Calculated properties

Calculations on the 119Sn Mössbauer spectrum of Ag5InSn in P4/mmm with DFT (r2SCAN) yield a chemical isomer shift of tin relative to SnO2 or CaSnO3 of 2.02 mm/s, an electric quadrupole splitting at the tin nucleus of -0.32 mm/s, an electric field gradient Vzz at Sn of 3.81 ×10²¹ V/m² and an asymmetry parameter η of the Sn EFG tensor of 0.00.

Calculations on the 119Sn Mössbauer spectrum of Hf5AgSn3 in P63/mcm with DFT (r2SCAN) yield a chemical isomer shift of tin relative to SnO2 or CaSnO3 of 1.61 mm/s, an electric quadrupole splitting at the tin nucleus of -0.41 mm/s, an electric field gradient Vzz at Sn of 4.86 ×10²¹ V/m² and an asymmetry parameter η of the Sn EFG tensor of 0.41.

Calculations on Sn-119 Mossbauer data on EuSn2P2 in No. 166 with r2SCAN+rVV10 yield a chemical isomer shift of tin relative to SnO2 or CaSnO3 of 2.76 mm/s, an electric quadrupole splitting at the tin nucleus of 0.59 mm/s, an electric field gradient Vzz at Sn of -7.09 ×10²¹ V/m² and an asymmetry parameter η of the Sn EFG tensor of 0.00.

Calculations on Sn-119 Mossbauer data on La2Zn3Sn in No. 69 with DFT (r2SCAN) yield a chemical isomer shift of tin relative to SnO2 or CaSnO3 of 1.79 mm/s, an electric quadrupole splitting at the tin nucleus of 0.28 mm/s, an electric field gradient Vzz at Sn of -3.32 ×10²¹ V/m² and an asymmetry parameter η of the Sn EFG tensor of 0.25.

Calculations on the 119Sn Mössbauer spectrum of BaMg2Sn2 in I4/mmm with DFT (r2SCAN) yield a chemical isomer shift of tin relative to SnO2 or CaSnO3 of 1.89 mm/s, an electric quadrupole splitting at the tin nucleus of -1.51 mm/s, an electric field gradient Vzz at Sn of 18.2 ×10²¹ V/m² and an asymmetry parameter η of the Sn EFG tensor of 0.00.

Calculations on Sn-119 Mossbauer data on BaIrSn in No. 12 with DFT (r2SCAN) yield a chemical isomer shift of tin relative to SnO2 or CaSnO3 of 1.88 mm/s, an electric quadrupole splitting at the tin nucleus of -1.61 mm/s, an electric field gradient Vzz at Sn of 18.0 ×10²¹ V/m² and an asymmetry parameter η of the Sn EFG tensor of 0.69.

With r2SCAN+rVV10, we obtain for the 119Sn Mössbauer spectrum of TlLaSnBr6 in P-31c a chemical isomer shift of tin relative to SnO2 or CaSnO3 of 4.22 mm/s, an electric quadrupole splitting at the tin nucleus of -0.04 mm/s, an electric field gradient Vzz at Sn of 0.45 ×10²¹ V/m² and an asymmetry parameter η of the Sn EFG tensor of 0.00.

Calculations on Sn-119 Mossbauer data on BaZnIn2Sn in No. 107 with DFT (r2SCAN) yield a chemical isomer shift of tin relative to SnO2 or CaSnO3 of 2.01 mm/s, an electric quadrupole splitting at the tin nucleus of 0.17 mm/s, an electric field gradient Vzz at Sn of -2.01 ×10²¹ V/m² and an asymmetry parameter η of the Sn EFG tensor of 0.00.

Calculations on the 119Sn Mössbauer spectrum of Ti8Sn2C3N3 in P-3m1 with DFT (r2SCAN) yield a chemical isomer shift of tin relative to SnO2 or CaSnO3 of 2.00 mm/s, an electric quadrupole splitting at the tin nucleus of 2.29 mm/s, an electric field gradient Vzz at Sn of -27.7 ×10²¹ V/m² and an asymmetry parameter η of the Sn EFG tensor of 0.00.

With DFT (r2SCAN), we obtain for the 119Sn Mössbauer spectrum of Ca2InSn2 in P4/mbm a chemical isomer shift of tin relative to SnO2 or CaSnO3 of 2.10 mm/s, an electric quadrupole splitting at the tin nucleus of 1.98 mm/s, an electric field gradient Vzz at Sn of -23.8 ×10²¹ V/m² and an asymmetry parameter η of the Sn EFG tensor of 0.10.

With DFT (r2SCAN), we obtain for Sn-119 Mossbauer data on MgIn4SnS8 in No. 160 a chemical isomer shift of tin relative to SnO2 or CaSnO3 of 3.92 mm/s, an electric quadrupole splitting at the tin nucleus of 0.16 mm/s, an electric field gradient Vzz at Sn of -1.87 ×10²¹ V/m² and an asymmetry parameter η of the Sn EFG tensor of 0.00.

With DFT (r2SCAN), we obtain for the 119Sn Mössbauer spectrum of Ba3SnNb2O9 in P-3m1 a chemical isomer shift of tin relative to SnO2 or CaSnO3 of 4.17 mm/s, an electric quadrupole splitting at the tin nucleus of 0.27 mm/s, an electric field gradient Vzz at Sn of -3.21 ×10²¹ V/m² and an asymmetry parameter η of the Sn EFG tensor of 0.00.

With DFT (r2SCAN), we obtain for Sn-119 Mossbauer data on RbCr2SnO8 in No. 12 a chemical isomer shift of tin relative to SnO2 or CaSnO3 of 0.14 mm/s, an electric quadrupole splitting at the tin nucleus of -0.13 mm/s, an electric field gradient Vzz at Sn of 1.40 ×10²¹ V/m² and an asymmetry parameter η of the Sn EFG tensor of 0.90.

With DFT (r2SCAN), we obtain for Sn-119 Mossbauer data on YNbSn in No. 129 a chemical isomer shift of tin relative to SnO2 or CaSnO3 of 1.69 mm/s, an electric quadrupole splitting at the tin nucleus of 0.15 mm/s, an electric field gradient Vzz at Sn of -1.83 ×10²¹ V/m² and an asymmetry parameter η of the Sn EFG tensor of 0.00.

Calculations on Sn-119 Mossbauer data on SrPdPtSn in No. 160 with DFT (r2SCAN) yield a chemical isomer shift of tin relative to SnO2 or CaSnO3 of 1.54 mm/s, an electric quadrupole splitting at the tin nucleus of -1.49 mm/s, an electric field gradient Vzz at Sn of 18.0 ×10²¹ V/m² and an asymmetry parameter η of the Sn EFG tensor of 0.00.

With DFT (r2SCAN), we obtain for Sn-119 Mossbauer data on Ta6RhSn in No. 200 a chemical isomer shift of tin relative to SnO2 or CaSnO3 of 1.33 mm/s and an electric quadrupole splitting at the tin nucleus of 0.00 mm/s.